1. TiTaZnC (R3m), (11-20) surface, 7.7 Å film: PBEsol calculated band gap 0.00 eV
2. monoclinic BiSb2GaSe6 (Cm): LDA calculated band gap 0.33 eV
3. orthorhombic CuZnBi (Cmcm), free-standing 2D crystal, 2 layers thick: HSE06+D3(BJ) calculated band gap 0.00 eV
4. (100) tetragonal TiAg4 surface (I4/m), 16.1 Å thick film: HSEsol calculated band gap 0.00 eV